Computed values

compound & symmetry & system & theory & remark & result \\
\hline
MFM capacitor at V = 0 (film: Pca21 Hf$_{0.5}$Zr$_{0.5}$O$_{2}$ (001), both electrodes: TiN (111) with N termination) & - & 4 cation planes thick, ordered alloy, rock-salt TiN strained to fit the film, abrupt single-domain model, polarization counted from cubic fluorite, polarity named as it started, at the interface that the polarization points away from & r²SCAN+rVV10 & not checked against measurements; the film didn't stay uniform, so its phase and any polarization are only the starting ones; an electrode reconstructed; the film reconstructed here & 2D density of O(film)···Ti(electrode) close contacts 8.8 per nm²; minimum d(O–Ti) across the interface (film O, electrode Ti) 1.88 Å; mean interfacial bond length between film O and electrode Ti 2.01 Å; 2D density of Hf(film)···Ti(electrode) close contacts 5.0 per nm²; minimum d(Hf–Ti) across the interface (film Hf, electrode Ti) 3.08 Å; mean interfacial bond length between film Hf and electrode Ti 3.50 Å \\
HF/HCl-induced Si–Ge scission in Si(GeH$_{3}$)(OH)$_{2}$-GeH$_{3}$ (a cluster mimicking SiGe) in aqueous medium & - & 3 further explicit waters, etchant at 1 mol/L, its parts already together, associative path & PBE0-D3(BJ)/SMD//B3LYP-D4 & this method missed its lab check; in ωB97M-V/SMD it lies below a neighboring minimum, so is no barrier from that side & Gibbs free energy change from the isolated reactants to the second transition state (involving 2 H transfers) at 25 °C 58.1 kJ mol⁻¹; ΔG(isolated reactants → TS4 with 2 H transfers) at 25 °C 54.8 kJ mol⁻¹ \\
Ge(100)-(2×1), with one OH and one H on each dimer, and every OH on the same side of the row & - & etch step (*Ge)2(*GeH)Ge(OH) + HBr(g) → (*Ge)2(*GeH)GeBr + H2O(g) (HBr replacing OH), at the Ge that starts bonded to O at 1.80, Ge at 2.44, Ge at 2.45 and Ge at 2.52 Å, whose 1.80 Å bond breaks, 1.28 nm² cell & r²SCAN+rVV10 & - & Δμ per cell along the outward normal (final minus initial surface, any gaseous product removed) -0.20 e Å \\
Cu(CH3C(O)CHC(CH2)O)(P(CH3)3) adsorbed on Al/Cu-terminated η2-CuAl(001) (axes b < c < a) & - & - & optB88-vdW//rev-vdW-DF2 & the same calculation in rev-vdW-DF2 missed its lab check; a bond is so stretched that an adsorbate may be little more than its pieces & formation energy (reference states: Cu(s), CH$_{4}$(g), H$_{2}$O(g), PH$_{3}$(g), H$_{2}$(g)) 2.81 eV \\
bare, unpassivated NiSi(010) (space group No. 62, Pnma setting, b shortest) & - & C atom (bonded to 3 H and N; one of 4 alike) of intact adsorbed Hf(NEtMe)4, coverage 0.44 per nm² & PBEsol ΔSCF on r²SCAN+rVV10 geometries & its lab check passed, but had no case like this; the thin slab distorts; the surface is metastable, as it has a lower form; a charge-transfer final state, so the main line may lie higher & E$_{B}$(C 1s) (E$_{F}$ = 0, calibrated to one experimental line) 286.28 eV \\
gallium monoarsenide & - & Pt substituting for Ga (PtGa), charge -2, spin 1/2, about Cs symmetry, nucleus: Ga with 4 As at 2.43 to 2.47 Å, 3.84 Å from the atom with the most spin, mean of 2 alike & HSE06 & - & atomic spin population (Voronoi partitioning) 0.026 electrons; s-orbital spin population in the atom's PAW sphere 0.008 electrons; atomic p spin population ρ$_{p}$ (PAW sphere) 0.009 electrons; d contribution to the site's PAW-sphere spin magnetisation 0.005 electrons \\
gallium mononitride & - & Zn–Li complex (ZnGa–LiGa), charge -1, spin 1, about Cs symmetry, nucleus: Ga with 4 N at 1.90 to 1.95 Å, 1.95 Å from the atom with the most spin, mean of 2 alike & r²SCAN on HSE06 geometries & - & nuclear quadrupole coupling constant (NQCC) of gallium-69 16.5 MHz; atomic spin population (Voronoi partitioning) -0.007 electrons \\
gallium monophosphide & - & Hf substituting for Ga (HfGa), charge -1, spin 1, about C3v symmetry, nucleus: P with 4 Ga at 2.35 to 2.36 Å, 5.98 Å from the atom with the most spin, mean of 6 alike & HSE06 & - & atomic spin population (Voronoi partitioning) 0.009 electrons; s-orbital spin population in the atom's PAW sphere 0.001 electrons; atomic p spin population ρ$_{p}$ (PAW sphere) 0.002 electrons; d contribution to the site's PAW-sphere spin magnetisation 0.001 electrons \\
ionizing collision of an electron with a free NbBr$_{5}$ molecule producing NbBr$_{4}$ + Br⁺ + 2e & - & - & CCSD(T)//ωB97X-D3(BJ) & not checked against measurements & reaction threshold energy from thermochemistry at 0 K 13.82 eV \\
NH2 adsorbed on bare IrO2(110) & - & coverage 0.83 per nm², intact & r²SCAN+rVV10 & the thin slab distorts & surface deformation energy 0.20 eV; energy cost of distorting the adsorbate from its free geometry to its adsorbed geometry 0.08 eV; adsorbate-slab interaction energy, excluding deformation energies -3.54 eV; nonlocal correlation contribution to the adsorption energy (dispersion) -0.17 eV; change in zero-point energy upon adsorption 0.17 eV; harmonic wavenumber of the highest-frequency adsorbate mode 3607 cm-1 \\
a shorted capacitor of wurtzite Al0.67Sc0.33N (0001) between Mo(110) electrodes & - & 8 cation planes thick, ordered alloy with zigzag chains of the rarer cation, bcc Mo strained to fit the film, abrupt single-domain model, with 1/3 N added for each outermost cation at its top interface, at the bottom electrode & TASK on r²SCAN+rVV10 geometries & the same calculation in r2SCAN+rVV10 missed its lab check; an electrode reconstructed; includes any change in the interface's bonding & ΔΦ$_{B}$ for electrons (P away from electrode − P toward electrode) -0.41 eV \\
alpha-gallium sesquioxide & R-3c, no. 167 & P substituting for O (PO), charge +5, P relaxed off the site, like an interstitial beside a vacancy, no free-carrier scattering, averaged over directions & PBEsol (partly with r²SCAN force constants) + T-matrix and Boltzmann transport & the same calculation in r2SCAN missed its lab check on dopants that give free carriers; the defect's scattering is probably a little low & concentration of defects at which the phonon thermal conductivity at room temperature falls by 10% 1.2e+19 cm⁻³; concentration of defects at which the phonon thermal conductivity at room temperature falls by 50% 1.9e+20 cm⁻³ \\
W(110) loaded with 14.2 F per nm², starting from the bare surface & - & one impact of a neutral 15 eV Ar atom, incident along the normal, aimed at a point 0.1 Å from the middle of the widest gap between the top atoms, on a line that passes 1.92 Å from F 1.6 Å above the top and 1.74 Å from F 1.2 Å above the top, slab at 0 K & RPBE on r²SCAN geometries & not checked against measurements; one trajectory, not a mean & total-energy difference, final state (relaxed slab, departed species at rest) minus initial state (undisturbed slab, free projectile) 0.48 eV \\
gas-phase dissociation MgCp(iPr) → Mg(iPr) + Cp & - & - & PBE0-D3(BJ)//ωB97X-D3(BJ) & not checked against measurements & BDE(0 K) 3.41 eV \\
reaction Rh(acac)(cod)* → Rh(acac)* + cod* on Rh(211) precovered with 7.9 O per nm² & - & 1.78 nm² cell, acac: acetylacetonate, cod: 1,5-cyclooctadiene & rev-vdW-DF2 & this method missed its lab check on clean surfaces' barriers; the surface itself rearranges; any barrier to entering the layer is left out; DFT didn't follow the whole path & transition-state level on the energy profile, with the gas-phase reactant as zero -0.28 eV \\
amorphous Al2O3 on amorphous In3GaZn2O8 & - & Al atom (bonded to 3 O at 1.75 to 1.81 Å and 1 In at 2.89 Å; 1.6 Å from the defect's centre; 0.3 Å into the amorphous Al2O3 from the interface) at an O vacancy (charge 0; 0.6 Å into the amorphous In3GaZn2O8 from the interface) in a stack & HSE06 ΔSCF & atoms' shifts narrowly missed their lab check; one small model of the interface; the frozen core made Al's shifts 12% off in test molecules & Al 2p core-level shift relative to the same atom in the defect-free structure -0.32 eV \\